{"compound": "Ti4Mo(010) surface", "space_group": "P2_1/m", "system": "8.7 Å film", "method": "DFT-HSE06", "remark": "doubtful: it includes the strain energy of another functional's geometry", "E_surf [J m⁻²]": 2.07}
{"compound": "TiTaNbRh(110) surface", "space_group": "F-43m", "system": "4.5 Å film", "method": "DFT-PBEsol", "E_surf [J m⁻²]": 2.34}
{"compound": "Pd2B(001) surface", "space_group": "Pnnm", "system": "7.8 Å film", "method": "r2SCAN+SOC", "E_surf [J m⁻²]": 2.01}
{"compound": "BaLaFeO4(100) surface", "space_group": "I4mm", "system": "7.5 Å film", "method": "DFT-HSE06", "remark": "doubtful: it includes the strain energy of another functional's geometry", "E_surf [J m⁻²]": 0.76}
{"compound": "Sc2Te3(010) surface", "space_group": "C2/c", "system": "6.1 Å film", "method": "SevenNet-l3i5 (machine-learned potential)", "E_surf [J m⁻²]": 0.32}
{"compound": "ScPd2In7(100) surface", "space_group": "I4/mmm", "system": "9.0 Å film", "method": "DFT-PBEsol", "E_surf [J m⁻²]": 0.92}
{"compound": "RuRh3Co2(11-20) surface", "space_group": "P3m1", "system": "5.3 Å film", "method": "MACE-MPA-0 (machine-learned potential)", "E_surf [J m⁻²]": 2.45}
{"compound": "Hf6Zn7(10-11) surface", "space_group": "R-3m", "system": "8.8 Å film", "method": "DFT-r2SCAN", "E_surf [J m⁻²]": 1.97}